Calculated properties

formula & space group & functional & remark & static permittivity \\
\hline
zinc cadmium tin oxide ZnCdSn$_2$O$_6$ & Cm, no. 8 & DFT-PBE & doubtful & 14.2 \\
Zn$_4$SnSiO$_8$ & F$\bar{4}$3m, no. 216 & DFT-PBEsol & - & 15.4 \\
AlGaPAs & Pmc2$_1$, no. 26 & DFT-PBEsol & doubtful & 12.3 \\
Mg$_2$SeTe & Pmn2$_1$, no. 31 & DFT-PBEsol & - & 7.9 \\
scheelite-type LuVO$_4$ & - & DFT-PBE & - & 17.7 \\
In$_2$Al$_2$P$_3$As & Cm, no. 8 & DFT-PBE & doubtful & 12.8 \\
aluminum gallium phosphide Al$_3$GaP$_4$ & P$\bar{4}$3m, no. 215 & DFT-PBE & - & 11.0 \\
potassium silver gold antimonide K$_4$AgAuSb$_2$ & C2/m, no. 12 & DFT-PBE & doubtful & 13.5 \\